First-principles data

1. β-Si<sub>3</sub>N<sub>4</sub>(0001):NH<sub>2</sub>,NH (6.0 and 6.0 nm⁻²) with 1.3 nm⁻² HF then added, recoil ejection of HF from the surface, HF given 1.511 eV along the outward surface normal as one unit, without covalent bonds to the substrate, F 0.94 Å beneath the top atom, 1.50 nm² cell, T = 0 K, one MD run: r2SCAN molecular dynamics (remark: may be off, as the trajectory didn't conserve energy well) gain in potential energy (at 14.8 fs) 0.20 eV, gain in potential energy (at 29.8 fs) 0.43 eV, gain in potential energy (at 46.3 fs) 0.61 eV, gain in potential energy (at 65.78 fs) 0.81 eV, gain in potential energy (at 88.13 fs) 0.91 eV, gain in potential energy (at 113.03 fs) 0.94 eV
2. initially bare Si(100), with buckled dimers (p(2×2)), then modified (added HBr: 6.8 per nm²), recoil ejection of SiBr3(SiH) from the surface, kick along the outward normal to the group SiBr3(SiH) as a whole, which has 2 Si-Si bonds to the surface and whose Si lies 3.10 Å below the highest atom, 1.18 nm² cell at 0 K, one trajectory after a recoil of 7.341 eV: r2SCAN molecular dynamics gain in potential energy (at 453.15 fs) 5.35 eV, gain in potential energy (at 614.63 fs) 5.38 eV
3. monoclinic-phase HfO<sub>2</sub>(-111) without adsorbates, one impact of a neutral 25 eV Br atom, normally incident, aimed 0.80 Å from O at depth 1.2 Å and 1.59 Å from Hf at depth 1.2 Å, substrate temperature 0 K, depths relative to the highest substrate atom, negative above it: r2SCAN molecular dynamics (remark: one trajectory, not a mean) gain in potential energy (at 46.7 fs) 10.89 eV, gain in potential energy (at 58.6 fs) 8.25 eV, gain in potential energy (at 123.7 fs) 17.18 eV, gain in potential energy (at 192.7 fs) 11.62 eV, gain in potential energy (at 279.2 fs) 8.65 eV, gain in potential energy (at 362.5 fs) 8.40 eV
4. Cl/SiO<sub>2</sub>(101) (α-cristobalite, Cl coverage 4.9 nm⁻²), one impact of a neutral 25 eV Ar atom, target at 0 K, bombarded at normal incidence, line of incidence 1.52 Å from Cl (1.5 Å above the surface) and 1.48 Å from Si (0.5 Å deep), depth zero at the highest host atom, negative on the vacuum side: r2SCAN molecular dynamics (remark: one trajectory, not a mean) gain in potential energy (at 1.2 fs) -0.01 eV, gain in potential energy (at 7.1 fs) 0.07 eV, gain in potential energy (at 13 fs) 0.78 eV, gain in potential energy (at 19 fs) 3.54 eV, gain in potential energy (at 25.3 fs) 7.01 eV, gain in potential energy (at 26.7 fs) 7.12 eV
5. pristine Ge(100) in the p(2×2) buckled-dimer reconstruction after an uptake of 0.8 HBr nm⁻², recoil ejection of GeBr from the surface, 1.28 nm² cell, 0 K, one simulation of a 7.327 eV kick along the outward normal to the whole GeBr unit, which is anchored by 3 Ge-Ge bonds and whose Ge sits 2.23 Å below the top atom: r2SCAN molecular dynamics gain in potential energy (at 18.39 fs) 0.76 eV, gain in potential energy (at 35.99 fs) 2.01 eV, gain in potential energy (at 57.99 fs) 3.05 eV, gain in potential energy (at 82.19 fs) 3.84 eV, gain in potential energy (at 108.59 fs) 4.47 eV, gain in potential energy (at 141.59 fs) 4.89 eV
6. reconstructed bare monoclinic ZrO<sub>2</sub>(001), recoil ejection of Zr from the surface, 1.07 nm² slab at 0 K, Zr launched at 12.57 eV along the outward normal from 0.92 Å below the top atom, 5 bonds to substrate O, single run: r2SCAN molecular dynamics (remark: may be off, as the trajectory didn't conserve energy well) gain in potential energy (at 110.25 fs) 9.23 eV, gain in potential energy (at 140.15 fs) 9.77 eV, gain in potential energy (at 174.64 fs) 9.92 eV, gain in potential energy (at 220.82 fs) 10.23 eV
7. bare Mo(110), one impact of a neutral 35 eV Ar atom, incident along the normal, aimed at a point 0.1 Å from the highest Mo atom, on a line that passes 0.10 Å from Mo at the top and 1.47 Å from Mo 2.1 Å below the top, slab at 0 K, depths below the host's highest atom, negative above it: r2SCAN molecular dynamics (remark: one trajectory, not a mean) gain in potential energy (at 1 fs) -0.03 eV, gain in potential energy (at 6 fs) -0.03 eV, gain in potential energy (at 11 fs) 0.09 eV, gain in potential energy (at 16 fs) 1.21 eV, gain in potential energy (at 21.4 fs) 13.44 eV, gain in potential energy (at 25.2 fs) 25.93 eV
8. clean Cu(111) + 18.2 H/nm², recoil ejection of Cu from the surface, θ = 0° kick along the outward normal to Cu, 5.688 eV, anchored by 9 Cu-Cu and 3 Cu-H bonds, 0.85 Å below the highest atom, 0.66 nm² cell, 0 K, single trajectory: r2SCAN molecular dynamics gain in potential energy (at 126.15 fs) 5.05 eV, gain in potential energy (at 167.95 fs) 5.23 eV
9. initially bare W(110), then modified (added Cl: 14.2 per nm²), recoil ejection of Cl from the surface, kick along the outward normal to the Cl atom, which has 1 Cl-W bond to the surface and is outermost, 0.85 nm² cell at 0 K, one trajectory after a recoil of 4.749 eV: r2SCAN molecular dynamics gain in potential energy (at 10.28 fs) 0.68 eV, gain in potential energy (at 22.55 fs) 1.80 eV, gain in potential energy (at 37.29 fs) 2.65 eV, gain in potential energy (at 55.07 fs) 3.15 eV, gain in potential energy (at 75.74 fs) 3.30 eV, gain in potential energy (at 102.5 fs) 3.29 eV